Li4Cd2SnGeS8 (Pm) (at 1 GPa) was studied in r2SCAN, where its cell volume per atom equals 21.6 Å³/atom.
SnGe (R-3m) (+1.5% uniaxial strain along [11-20]) was studied in GFN1-xTB (tight binding), where its cell volume per atom equals 28.5 Å³/atom.